Simulation summary

NaMnCl4 (C2/c)
functional: r2SCAN+rVV10
highest magnetic moment on any atom: 3.61 μ_B
saturation magnetization: 0.00 T
ferromagnetic stabilization energy relative to the lowest competing magnetic order: -15 meV per magnetic atom

VRh (Cmmm)
functional: DFT (r2SCAN)
highest magnetic moment on any atom: 0.54 μ_B
saturation magnetization: 0.00 T
absolute value of the spin polarization at EF: 0.00 %
ferromagnetic stabilization energy relative to the lowest competing magnetic order: -5 meV per magnetic atom

Ti5In2 (P2_1/m)
functional: DFT (r2SCAN)
highest magnetic moment on any atom: 1.19 μ_B
saturation magnetization: 0.00 T
absolute value of the spin polarization at EF: 0.00 %

InIrO4 (P21/c)
functional: DFT (r2SCAN)
highest magnetic moment on any atom: 0.58 μ_B
saturation magnetization: 0.00 T
absolute value of the spin polarization at EF: 0.00 %
ferromagnetic stabilization energy relative to the lowest competing magnetic order: -66 meV per magnetic atom